[rev-vdW-DF2] H2O2* → OOH* + H* step on rhodium(111) carrying 2.5 preadsorbed N,N'-dimethylacetamidinate (Me-amd) ligands per nm², 1.57 nm² cell, Me-amd: N,N'-dimethylacetamidinate (remark: this method missed its lab check on clean surfaces' barriers; any barrier to entering the layer is left out; a reactant or product has no intact minimum): TS energy vs. gas-phase reactant = -0.36 eV
[RPBE//rev-vdW-DF2] CH3CH(CH3)OH* → CH3CH(CH2)OH* + H* on Ru(0001) at a MeCp precoverage of 1.9 nm⁻², lateral cell area: 1.59 nm² (remark: any barrier to entering the layer is left out): TS energy vs. gas-phase reactant = 1.39 eV
[optB88-vdW//rev-vdW-DF2] elementary step WOCl4* → WOCl3* + Cl* on tetragonal WSi2(112) (Si termination) with CH3 pre-adsorbed at 4.8 per nm², lateral cell area: 1.24 nm² (remark: the same calculation in rev-vdW-DF2 missed its lab check on clean surfaces' barriers; the surface itself rearranges; the layer rearranges into a higher form than its reference, and a lower one may exist; DFT didn't follow the whole path): TS energy vs. gas-phase reactant = 0.52 eV
[RPBE//rev-vdW-DF2] elementary step SiH3Cl* → SiH2Cl* + H* on the Si termination of Mo3Si(110) at 17.0 nm⁻² O precoverage, lateral cell area: 1.35 nm² (remark: the layer has a lower arrangement that the search missed; the surface itself rearranges; counts from the reactant's rearranged layer; the top may be too high, as its layer is in a higher form than the reactant's; the search may have missed a lower arrangement of the layer; may include a further rebuilding of the surface; only an estimate, as no saddle converged): TS energy vs. gas-phase reactant = 4.89 eV
[rev-vdW-DF2] reaction SiH2I2* → SiH2I* + I* on Si-terminated IrSi(011) (axes b < a < c) precovered with 19.1 Ir per nm², lateral cell area: 1.57 nm² (remark: this method missed its lab check on clean surfaces' barriers; the surface itself rearranges; the saddle is mainly another motion than the bond's breaking): TS energy vs. gas-phase reactant = -1.31 eV
[RPBE//rev-vdW-DF2] the reaction Co(tmeda)Cl2* → Co(CH3N(CH2)CH2CH2N(CH3)CH3)Cl2* + H* on Co/Si-terminated CoSi(100) precovered with 14.1 Si per nm², 1.56 nm² cell, tmeda: tetramethylethylenediamine (remark: the surface itself rearranges): TS energy vs. gas-phase reactant = 1.25 eV
[rev-vdW-DF2] reaction MoCp(CO)2(NO)* → Mo(CO)2(NO)* + (Cp)* on Mo(110) precovered with 11.4 O per nm², lateral cell area: 1.75 nm² (remark: this method missed its lab check on clean surfaces' barriers; the layer has a lower arrangement that the search missed; the layer rearranges into a higher form than its reference, and a lower one may exist): TS energy vs. gas-phase reactant = 0.36 eV
[r2SCAN+rVV10//rev-vdW-DF2] reaction ScCp2Cl* → Sc(cyclo[CCHCHCHCH])CpCl* + H* on Al/Sc-terminated Al3Sc(111) precovered with 10.3 Sc per nm², lateral cell area: 2.03 nm² (remark: the same calculation in rev-vdW-DF2 missed its lab check on clean surfaces' barriers; the surface itself rearranges): TS energy vs. gas-phase reactant = -3.24 eV
[r2SCAN+rVV10//rev-vdW-DF2] reaction Ru(C6H6)(chd)* → Ru(chd)* + C6H6* on Al-terminated RuAl(100) precovered with 16.1 H per nm², 1.61 nm² cell, chd: 1,3-cyclohexadiene (remark: the same calculation in rev-vdW-DF2 missed its lab check on clean surfaces' barriers; any barrier to entering the layer is left out; DFT didn't follow the whole path): TS energy vs. gas-phase reactant = -0.72 eV
[rev-vdW-DF2] surface step Si2H6* → SiH3SiH2* + H* on the Ni termination of δ-Ni2Si(100) (cell axes b < a < c) covered beforehand with 5.7 CO per nm², lateral cell area: 1.05 nm² (remark: this method missed its lab check on clean surfaces' barriers): TS energy vs. gas-phase reactant = -1.37 eV, ETS(covered) − ETS(clean), both relative to the gas phase = 1.61 eV
[r2SCAN+rVV10//rev-vdW-DF2] the reaction Ti(CH3)2Cp2* → Ti(CH2)(CH3)Cp2* + H* on Si-terminated C54-TiSi2(111) precovered with 8.8 Si per nm², 1.82 nm² cell (remark: the same calculation in rev-vdW-DF2 missed its lab check on clean surfaces' barriers; the search may have missed a lower arrangement of the layer; only an estimate, as no saddle converged): TS energy vs. gas-phase reactant = -0.25 eV, ETS(covered) − ETS(clean), both relative to the gas phase = -0.02 eV
[RPBE//rev-vdW-DF2] SiH3N(CH3)2* dissociation to N(CH3)2* and SiH3* on the Si-terminated NiSi2(111) surface at a precoverage of 8.7 Cl nm⁻², lateral cell area: 1.15 nm² (remark: the surface itself rearranges): TS energy vs. gas-phase reactant = 4.77 eV
[RPBE//rev-vdW-DF2] elementary step SiHI3* → SiI3* + H* at the Co/Si-terminated (110) surface of CoSi2 (remark: it probably has a faster way to split; the saddle is mainly another motion than the bond's breaking; the top lies below the separated reactants or products): TS energy vs. gas-phase reactant = 0.15 eV
[rev-vdW-DF2] dissociation of adsorbed SiHCl3 into SiCl3* and H* on the Ru/Si-terminated (110) surface of CsCl-type RuSi at an O precoverage of 12.3 nm⁻², lateral cell area: 0.97 nm² (remark: this method missed its lab check on clean surfaces' barriers; the layer has a lower arrangement that the search missed; the barrier may be too high, as the path starts above the reactants' lowest state; the surface itself rearranges; counts from the reactant's rearranged layer; the top may be too high, as its layer is in a higher form than the reactant's; the search may have missed a lower arrangement of the layer; may include a further rebuilding of the surface): TS energy vs. gas-phase reactant = 1.26 eV
[r2SCAN+rVV10//rev-vdW-DF2] H2* dissociation to 2 H* on RhAl(110) (Al/Rh termination, 6.9 Cl/nm² precoverage), lateral cell area: 1.01 nm² (remark: the same calculation in rev-vdW-DF2 missed its lab check on clean surfaces' barriers; any barrier to entering the layer is left out): TS energy vs. gas-phase reactant = -0.32 eV
[optB88-vdW//rev-vdW-DF2] the reaction AlCpI2* → AlI2* + (Cp)* on Al-terminated NiAl(100) (remark: the same calculation in rev-vdW-DF2 missed its lab check): TS energy vs. gas-phase reactant = -3.50 eV